Compound  System  Method  Remark  Stable charge across the gap of monolayer MoS2 [e]
O vacancy near the interface between amorphous HfO2 and monolayer MoS2, HfO2 on top  site in the amorphous HfO2 film, 1.1 Å off interface 1, CN = 2 (Hf)  HSE06+D3(BJ)  one site in one model; shallow levels aren't counted; the defect moves or rebonds away from this site; a lower structure may be missing  2
near-interface nitrogen vacancy in the hBN/monolayer MoS2 heterostructure  5.1 Å into the h-BN from interface 2, at a site bonded to 3 B  HISS  one site in one model; shallow levels aren't counted  1